First-principles data

compound, space group, theory, reflectivity (450 nm) [%], reflectivity (550 nm) [%], reflectivity (633 nm) [%], reflectivity (650 nm) [%]
Pt5Ag2Zn, I4/mmm, r2SCAN, 65, 66, 68, 69
Ti6ON, P-31c, r2SCAN, 52, 51, 55, 55
V6AlSn, Pm-3, r2SCAN, 54, 58, 55, 55
Mg6RhBi2, Immm, r2SCAN+rVV10, 52, 47, 37, 35
Ca2YMgS4, P2/m, r2SCAN, 10, 7, 4, 5
Pd3Ag2Al, Cmmm, r2SCAN, 55, 56, 62, 64
CaPdAu3, Cmcm, r2SCAN, 51, 54, 58, 59
Rh6ZnIn5, Cmmm, r2SCAN, 45, 51, 53, 53
Ti2WGa2, P4/mbm, r2SCAN, 48, 48, 47, 48
La6Ge3I5, C2/m, r2SCAN+rVV10, 28, 27, 26, 26
Zr4NiC3, P63/mmc, r2SCAN, 46, 52, 57, 57
Ba2Zn3SnGe4, P-4m2, r2SCAN, 58, 56, 56, 56
Sc4NiRu2In, R-3m, r2SCAN, 41, 41, 40, 41
Gd3RhAl3Ge2, P-62m, r2SCAN, 48, 48, 50, 50
Ta3Sn, P4/mmm, r2SCAN, 53, 52, 54, 54
SrNi2As2, I4/mmm, r2SCAN, 29, 41, 54, 55